DFT results

Compound  Case  Functional  Remark  Electric quadrupole coupling constant C_Q of the ²H nucleus [MHz]  Electric field gradient asymmetry parameter
amorphous form of InGaZnO4  H atom (neighbours In at 1.88 Å (which has 5 O), Ga at 1.95 Å (4 O); nearest O at 2.49 and 2.55 Å) at interstitial H (charge -1; as H on metal; nearest metals In at 1.9 Å, Ga at 2.0 Å, Zn at 2.6 Å, Ga at 3.1 Å and Zn at 3.4 Å)  HSE06 on r2SCAN geometries  such values missed their lab check, which had only other elements; a learned potential made the glass; usually not the lowest form at this charge  0.035  0.77